{"formula": "pristine monoclinic ZrO2(-111)", "case": "surface Zr atom (bonded to 6 O and H; 1.4 Å below the adsorbate-free surface's top heavy atom) beside intact adsorbed SiHMe3, coverage 0.75 × 10¹⁴ cm⁻²", "xc": "r²SCAN on r²SCAN+rVV10 geometries", "remark": "at best metastable, as a reacted form is lower", "ground-state Bader charge of Zr [e]": 2.61, "QTAIM charge of Zr in the presence of the core hole, including the hole's charge [e]": 2.65}
{"formula": "zircon-type ZrSiO4", "case": "vacancy-H pair (V_O–H_i), charge -1, atom: Zr with 1 H at 1.93 Å and 7 O at 2.17 to 2.53 Å, 1.8 Å from the defect", "xc": "r2SCAN meta-GGA", "remark": "the vacancy's electrons may be shared out unevenly", "ground-state Bader charge of Zr [e]": 2.47, "change in Zr Bader charge relative to the perfect crystal [e]": -0.28}
{"formula": "α-cristobalite SiO2(101) surface with 4.9 single silanol groups per nm²", "case": "Zr atom (bonded to 4 O, and to O of the surface) of intact adsorbed Zr(OEt)4, coverage 0.61 × 10¹⁴ cm⁻²", "xc": "r²SCAN on r²SCAN+rVV10 geometries", "ground-state Bader charge of Zr [e]": 2.60, "QTAIM charge of Zr in the presence of the core hole, including the hole's charge [e]": 2.63, "adsorbate's uptake of Bader electrons in response to core ionisation (overstates the charge transfer)": 0.11}
{"formula": "Ta5N6", "sg": "P63/mcm", "case": "Zr substitutional on Ta, lowest-energy inequivalent site", "xc": "r2SCAN meta-GGA", "net Bader charge of zirconium [e]": 2.25, "atomic magnetic moment of zirconium [μ_B]": 0, "trace of the relaxation volume tensor [Å^3]": 3.3, "minimum Zr-N distance [Å]": 2.18}